Computed values

At the RPBE at r2SCAN's lattice level, N on O's site next to Ti on Hf's site in monoclinic HfO2 (P21/c) (charge +2, at a 3-fold site of O, C1 symmetry) shows a N–O bond length at the defect of 1.385 Å.